Calculated properties

Calculations on Na2CuW2O8 (P-1) with DFT (PBE) (remark: doubtful) yield a largest spin moment on one atom of 0.601 μB. Calculations on an I atom occupying a Br lattice site (I$_\text{Br}$) in cubic Na$_{6}$O$_{2}$BrCl (Fm$\bar{3}$m) (substitution level 1/4) with WC (remark: doubtful: it includes the strain energy of another functional's geometry) yield a substitution energy of 0.56 eV. Calculations on ferroelectric lithium tantalate with DFT-LDA yield a calculated band gap of 3.68 eV. In the lab, LiTaO3 (R3c) shows a band gap of 4.6 eV. Calculations on the (010) surface of orthorhombic titanium monosilicide (TiSi) (Cmmm) (8.4-Å-thick slab) with DFT (PBE) yield a surface energy of 1.16 J/m2. With DFT (r2SCAN), we obtain for monoclinic Sb$_{4}$SeTe$_{5}$ (C2/m) (remark: doubtful: it includes the strain energy of another functional's geometry) a formation energy of -0.16 eV/atom. Calculations on the tetragonal SrZn$_{2}$Ag (110) surface (P4/mmm) (7.3-Å-thick slab) with DFT (PBEsol) yield a surface energy of 0.48 J/m2. With DFT (PBE), we obtain for a neutral vacancy on the Te sublattice (V$_\text{Te}$) (next to 3 Ca and 3 Mn) in trigonal CaMn$_{2}$Te$_{3}$ (P$\bar{3}$m1) (24-atom supercell, elemental reference states) (remark: not the ground state; doubtful: it includes the strain energy of another functional's geometry) a formation energy of 2.94 eV. Calculations on As substituting for C in C (Fd-3m) (1 in 54) with GFN1-xTB (tight binding) yield a calculated widest gap near the Fermi level of 5.883 eV and a calculated gap between filled and empty levels of 0.000 eV. Experiment gives undoped C (diamond, Fd-3m) a band gap of 5.5 eV (298 K).